Computed values

crystal; symmetry; case; method; remark; surface formation energy [J m⁻²]
Rh5Cu(101); P4/mmm; t_film = 10.4 Å; DFT-HSE06; doubtful: it includes the strain energy of another functional's geometry; 2.38